Calculated properties

Crystal & Symmetry & Case & Theory & Remark & Result & experimental value \\
\hline
Lu$_2$MnCo$_2$ & Immm, orthorhombic & - & GGA-PBEsol & - & polycrystalline longitudinal sound velocity 3.906 km s⁻¹; transverse sound velocity v$_t$ of the polycrystalline aggregate 1.956 km s⁻¹; Debye characteristic temperature from elastic data 258.9 K & - \\
NbWMoO$_9$ & P3m1, trigonal & - & PET-OMat-S (machine-learned potential) & - & B$_0$ 143 GPa & - \\
AlAsO$_4$ (aluminium arsenate) & F$\bar{4}$3m, cubic & - & GGA-PBEsol & without LO-TO splitting & top zone-centre optical mode 1087 cm-1 & - \\
epsilon-Ti2N & P42/mnm & -3% biaxial strain in the (110) plane, other dimensions held & GGA-PBEsol & - & lowest zone-center optical phonon frequency (negative if imaginary) 53.80 cm-1 & - \\
MnAl2S2Se2 & P1 & - & HSE & - & atomic volume 23.8 A^3/atom & - \\
ordered Mg$_{0.5}$Hg$_{0.5}$S & R$\bar{3}$m, rhombohedral & - & GGA-PBEsol & - & atomic volume 23.8 A^3/atom & - \\
Li$_2$AlRhO$_4$ & P2/m, monoclinic & - & r²SCAN+D3(BJ)-ATM & doubtful: it includes the strain energy of another functional's geometry & formation energy per atom -2.22 eV atom⁻¹ & - \\
ordered Cs$_{0.5}$K$_{1.5}$AuAs & Pm, monoclinic & - & MACE-MPA-0 (machine-learned potential) & - & Hill-averaged shear modulus G$_H$ 6.14 GPa; VRH Young's modulus 16.54 GPa; Poisson's ratio (Hill) 0.347; polycrystalline longitudinal sound velocity 2.284 km s⁻¹; transverse sound velocity v$_t$ of the polycrystalline aggregate 1.104 km s⁻¹; Debye characteristic temperature from elastic data 115.5 K & - \\
CsPO3 & Immm & - & r²SCAN & - & formation energy per atom -2.35 eV atom⁻¹ & CsPO3 (phase not stated): formation enthalpy -296.7 kcal/mol (298 K) \\
lithium niobate-type magnesium metatitanate & - & - & evGW0@r²SCAN & - & calculated E$_g$ (direct) 6.269 eV & MgTiO3 (R-3): band gap 3.7 eV (298 K) \\
Nb2Co3Ni3 & C222 & - & LDA & - & magnetic moment 0.17 Bohr magnetons per atom & - \\
MgZn$_2$Cd$_4$O$_7$ & Imm2, orthorhombic & - & r²SCAN & - & mean separation ⟨d⟩ between cadmium and its 4 closest neighbors 2.192 Å & - \\